Calculated properties

With r2SCAN on HSE06 geometries, we obtain for the (Zn_Al–C_Al) defect complex in alpha-Al2O3 (R-3c) (charge +2, spin 1, about C1 symmetry, nucleus: O with 2 Al at 1.86 to 1.90 Å and 1 Zn at 1.96 Å, with the most spin) (remark: in a test radical the isotropic part was over 25% off the all-electron value) an isotropic ¹⁷O hyperfine coupling a of -43.8 MHz and an axial ¹⁷O hyperfine coupling b (A∥ = a + 2b) of -51.1 MHz.
Calculations on the reaction O-SbBr2* + H2O → O-SbBr(OH)* + HBr (co-reactant's ligand exchange; following O-H* + SbBr3 → O-SbBr2* + HBr; the grafted Sb is bonded to one O of the surface) on SiO2(101) surface (α-cristobalite) bearing 4.9 OH/nm² as single silanols (in-plane supercell area 1.63 nm²) with RPBE//r2SCAN+rVV10 (remark: not checked against measurements) yield an adsorption energy before reaction (negative if bound) of -0.23 eV, a reaction energy (from the separated reactants to the separated products) of 0.51 eV, a reaction energy (from the separated reactants to the adsorbed products, before desorption) of 0.49 eV and a desorption energy of the gaseous product of 0.02 eV.